Calculated properties

1. rhombohedral SmOF: r2SCAN meta-GGA in-plane (ab) hole effective mass 1.8 m_0
2. LaY2ScSe6 [R3]: r²SCAN+rVV10 in-plane (ab) hole effective mass 1.5 m_0, effective mass of holes in the c direction 0.63 m_0
3. As2Te2O9 [Cc]: r2SCAN meta-GGA hole effective mass along the b axis 3.2 m_0, effective hole mass along a direction 4° from the a axis 3.4 m_0, hole eff. mass (4° from ab-plane normal) 5.0 m_0
4. CsLuNiO3 [Cmcm]: r²SCAN+U effective mass of holes in the c direction 1.8 m_0, effective mass of holes in the a direction 7.0 m_0, hole effective mass along the b axis 14 m_0
5. Ba2OS [R-3m]: r²SCAN+rVV10 in-plane (ab) hole effective mass 1.0 m_0, effective mass of holes in the c direction 1.6 m_0
6. GdBiO4 [C2/c]: r2SCAN meta-GGA hole band mass in a direction inclined at 20° to [001] 2.9 m_0, valence-band hole effective mass at an angle of 20° to the reciprocal axis a* 4.5 m_0, hole effective mass along the b axis 5.3 m_0
7. CaGa2As2 [P2/m]: r2SCAN meta-GGA valence-band hole effective mass at an angle of 2° to the reciprocal axis a* 0.24 m_0, hole effective mass along the b axis 0.64 m_0, hole band mass in a direction inclined at 2° to [001] 8.7 m_0
8. C8H7KS2 [P2_1/c]: r²SCAN+rVV10 effective mass of holes in the c direction 16 m_0, hole effective mass along the b axis 18 m_0
9. Rb2NaVS4 [Fddd]: r²SCAN+rVV10 hole effective mass along the b axis 2.2 m_0, effective mass of holes in the a direction 2.8 m_0, effective mass of holes in the c direction 26 m_0
10. Mg2HfSnN4 [P2/m]: r2SCAN meta-GGA hole mass 8° off [101] 0.66 m_0, hole effective mass along the b axis 1.1 m_0, hole mass 7° off [10−1] 1.9 m_0
11. BeS [P-3m1]: r²SCAN+rVV10 in-plane (ab) hole effective mass 3.0 m_0, effective mass of holes in the c direction 0.34 m_0
12. C14H20O3S [C2]: r²SCAN+rVV10 effective hole mass m_h parallel to [101] 8.4 m_0, hole eff. mass (27° from ab-plane normal) 17 m_0
13. SrIn2NpBr8 [P2/m]: r²SCAN+rVV10 hole band mass in a direction inclined at 19° to [001] 2.3 m_0, valence-band hole effective mass at an angle of 19° to the reciprocal axis a* 5.3 m_0, hole effective mass along the b axis 7.0 m_0
14. Cs2Li2SiS4 [P-1]: r²SCAN+rVV10 valence-band hole effective mass at an angle of 18° to the reciprocal axis a* 1.5 m_0, hole mass 10° off [01−1] 3.1 m_0, hole mass 28° off [1−1−1] 14 m_0
15. TlBr [Cmcm]: r²SCAN+rVV10 effective mass of holes in the c direction 0.34 m_0, effective mass of holes in the a direction 0.56 m_0, hole effective mass along the b axis 0.81 m_0 [observed: TlBr (cubic, Pm-3m): hole mass = 0.7 m_e (polaron)]
16. NaBePO4 [I-4]: r2SCAN meta-GGA in-plane (ab) hole effective mass 12 m_0, effective mass of holes in the c direction 13 m_0
17. Sr(SeH)I [P6_3mc]: r²SCAN+rVV10 in-plane (ab) hole effective mass 4.2 m_0, effective mass of holes in the c direction 1.2 m_0
18. GdClF2 [Cmcm]: r2SCAN meta-GGA effective mass of holes in the c direction 0.88 m_0, hole effective mass along the b axis 13 m_0, effective mass of holes in the a direction 36 m_0
19. Ra3MnO5 [I4/mcm]: r²SCAN+U in-plane (ab) hole effective mass 4.6 m_0, effective mass of holes in the c direction 1.3 m_0
20. Na2PbNpCl8 [P2/m]: r²SCAN+rVV10 effective hole mass m_h parallel to [101] 0.34 m_0, hole effective mass along the b axis 5.0 m_0
21. Na4CdP2 [R-3m]: r²SCAN+rVV10 in-plane (ab) hole effective mass 1.3 m_0, effective mass of holes in the c direction 1.9 m_0
22. K3NaZn2F8 [P-3m1]: r2SCAN meta-GGA in-plane (ab) hole effective mass 8.8 m_0
23. KSb(SO4)2 [P2_1/c]: r2SCAN meta-GGA hole mass 13° off [101] 20 m_0, hole effective mass along the b axis 23 m_0, hole mass 24° off [10−1] 33 m_0
24. RbBaNbS4 [P21/m]: r²SCAN+rVV10 hole effective mass along the b axis 0.72 m_0, hole mass 13° off [10−1] 3.2 m_0, effective hole mass m_h parallel to [101] 14 m_0